one Si atom on free-standing monolayer 1H-WSe2 with two Se vacancies, one in each face and as close as they can be / r2SCAN+rVV10 (remark: barely checked against measurements) / Eb (most stable site, vs. free atom, positive when bound): 4.21 eV / deepest-site energy with respect to the adsorbed atom on the undefected layer: -3.00 eV
TS1 for Ge-S hydrolysis of GeH₂(OH)-SGeH₃ (GeS₂ cluster model) in water, 3 further explicit waters, in pure water, associative path; at this point: Ge-O forms and 2 H transfers / ωB97M-V/SMD//B3LYP-D4 / Wiberg index of the scissile Ge–S bond to the leaving group: 0.56 / IAO partial charge of the central Ge: 0.99 e / intrinsic atomic orbital (IAO) charge of the departing sulfur: -0.67 e / Wiberg bond order (WBO) of the forming germanium–oxygen bond: 0.49
P substituting for Al at the coincidence interface of IrAl(110) with Ta-terminated WC-type TaN(0001), one solute atom per 1.14 nm², matched at 9:16 surface cells, rotated by 5.9°, TaN strained by -0.4% and -4.2% / DFT-PBEsol (remark: the same calculation in r2SCAN missed its lab check; an idealized interface, with no sites tried inside the TaN; the conductor would break within itself first) / Rice-Wang change in cleavage work per impurity atom (negative when embrittling), impurity left on the TaN side of the cleaved interface: 0.26 eV
zircon (ZrSiO₄), Ru at the Zr position / r2SCAN with HSE06 band edges (remark: less sure for a partly filled d or f shell; the host's gap may be too narrow) / charge-state transition level (2+/+) referenced to the VBM: 0.74 eV / charge-state transition level (2+/+) under the CBM: 5.71 eV / charge-state transition level (+/0) referenced to the VBM: 1.79 eV / charge-state transition level (+/0) under the CBM: 4.66 eV / charge-state transition level (0/−) referenced to the VBM: 2.92 eV / charge-state transition level (0/−) under the CBM: 3.52 eV
aqueous conversion of [Zr(C4H5NO4)(OH)2(H2O)2] (pentagonal bipyramidal, singlet, ligand bound by 1 amine N and 2 carboxyl O) to [Zr(C4H5NO4)(OH)2(H2O)3] (dodecahedral, singlet, ligand bound by 1 amine N and 2 carboxyl O), balanced by liquid water; ligand, in any protonation state: iminodiacetate / ωB97M-V/SMD//B3LYP-D4 with 12 explicit outer waters and a learned potential's vibrations (remark: not checked against measurements; unsure by about 10 kJ/mol) / ΔG° at 25 °C: 3.0 kJ mol⁻¹
*CH₃CH₂OH → *CH₃CHOH + *H on (CH₃)₃CN*-precovered Mo(110), 2.9 (CH₃)₃CN* nm⁻², supercell area of 1.75 nm² / optB88-vdW//rev-vdW-DF2 (remark: the same calculation in rev-vdW-DF2 missed its lab check on clean surfaces' barriers; any barrier to entering the layer is left out) / TS energy vs. gas-phase reactant: 0.11 eV
Ga-Zn-O in the amorphous phase (Ga:Zn at. ratio 1:5), O atom (of a hydroxyl; neighbours Zn at 1.99 Å (which has 4 O), Zn at 2.09 Å (4 O), Zn at 2.10 Å (4 O); H at 0.968 Å; 0.97 Å from the defect) at interstitial H (charge +1; as a hydroxyl; nearest metals Zn at 2.4 Å, Zn at 2.6 Å, Zn at 2.6 Å, Zn at 3.0 Å and Ga at 3.0 Å) / LAK with a full core hole on r2SCAN geometries (remark: such values missed their lab check; a learned potential made the glass) / O K-edge absorption onset shift relative to the same atom without the defect: 1.40 eV / O K-edge XAS centroid shift vs. the same atom in the defect-free structure: 0.59 eV
the reaction RhCl(PF3)2* + Al* → Rh(PF3)2* + AlCl* on Rh(211) precovered with 5.6 Al per nm², 1.78 nm² cell / r2SCAN+rVV10//rev-vdW-DF2 (remark: the same calculation in rev-vdW-DF2 missed its lab check on clean surfaces' barriers; the clean surface was searched harder than the layer; the slab's lower magnetic state isn't used; the clean surface's cell may differ in width; the clean surface's value is doubtful) / ΔEa,app (covered − clean), with gas-phase reference states: 0.53 eV
ligand-exchange pathway from MoBr₄ + Al(CH₃)₃ to Mo(CH₃)Br₃ + Al(CH₃)₂Br in the gas phase / ωB97X-D3(BJ) / ΔS of reaction at 1 bar and 298 K: 18.7 J/(mol K) / zero-point vibrational energy contribution to the heat of reaction: 1.9 kJ mol⁻¹
bare Cu(110), surface Cu atom (bonded to 7 Cu, and to O of the adsorbate; level with the adsorbate-free surface's top heavy atom; one of 3 alike) beside the adsorbed product of the step MoO2Cl2 → MoO2Cl* + Cl*, coverage 0.93 per nm² / r2SCAN on r2SCAN+rVV10 geometries (remark: not fully relaxed in its magnetic state; the product may have lower forms) / atoms-in-molecules (AIM) charge on Cu in the ground state: 0.19 e / QTAIM charge of Cu in the presence of the core hole, including the hole's charge: 0.66 e / max–min spread in initial-state Cu 2p3/2 chemical shifts among like atoms: 0.19 eV
In-Ga-O in the amorphous phase (In:Ga at. ratio 2:1), O atom (bonded to 3 In and 1 Ga; 3.59 Å from the defect) at interstitial H (charge +1; as a hydroxyl; nearest metals In at 2.5 Å, In at 2.6 Å, In at 2.8 Å, Ga at 2.9 Å and In at 3.0 Å) / DFT-r2SCAN (remark: such values missed their lab check; a learned potential made the glass; includes a lasting rearrangement of the glass) / ¹⁷O quadrupolar coupling constant C_Q: 1.55 MHz / asymmetry parameter η of the electric field gradient tensor: 0.67
fluorinated bixbyite Y2O3(111), with 3.1 bridging F per nm², after adsorbing 2.1 HF per nm², 1.94 nm² cell / r2SCAN+rVV10 (remark: from a provisional projection) / average ICOHP of intact back bonds to F and O before modification, for surface Y that bonds to 1 added F: -3.62 eV / average ICOHP per intact back bond to F or O on the modified surface, for surface Y coordinated by 1 added F: -3.35 eV
Ti on Hf's site in amorphous Hf41Si11N48, mean over sites / PBEsol on r2SCAN geometries (remark: not checked against measurements; a learned potential made the glass) / site-substitution energy against elemental bulk Ti and Hf: 0.45 eV
rutile-type TiO₂ with 1 C substituted for Ti per 16 formula units, stress-free, space group Cm, the ideal rutile cell's axes a ≤ b, single domain at 0 K and fixed strain / r2SCAN+rVV10 with PBEsol's Born charges and ε∞ (remark: this method missed its lab check; the cell is polar, so this may be a frozen ferroelectric's response; undoped rutile TiO2 comes out much too soft) / differential permittivity along c averaged over fields from −1 to +1 MV/cm: 153 / induced polarization along c at 1 MV/cm: 13.50 μC cm⁻² / volumetric capacitive energy density at 1 MV cm⁻¹ along c: 5.98 J/cm³
H-terminated 4H-SiC(0001̄), one H per top C atom, etch step (*Si)3CH + F(g) → (*Si)3C• + HF(g) (F• taking H), 0.98 nm² supercell / HSE06-D3(BJ)//r2SCAN+rVV10 with a ωB97M-V cluster correction (remark: r2SCAN+rVV10 missed its lab check on barriers; no saddle was found; on the hexagonally stacked one of this polytype's two terraces; semilocal DFT tends to lower or remove radicals' barriers; the barrier from the intact adsorbed state is unknown) / highest overall barrier between any state and a later state, with the desorption step counted: 0.37 eV
a-InGaZnO (In:Ga:Zn = 3:2:1), H atom (neighbours In at 1.87 Å (which has 5 O), In at 1.97 Å (5 O); nearest O at 2.55 and 2.71 Å) at an O vacancy holding one H (charge +1; as H on metal; the missing O was bonded to 2 In and 1 Ga; nearest metals In at 1.9 Å, In at 2.1 Å, Ga at 2.7 Å, Ga at 3.1 Å and Ga at 3.4 Å) / HSE06 on r2SCAN geometries (remark: such values missed their lab check, which had only other elements; a learned potential made the glass) / ²H quadrupolar coupling constant (C_Q): 0.062 MHz / asymmetry parameter η of the electric field gradient tensor: 0.19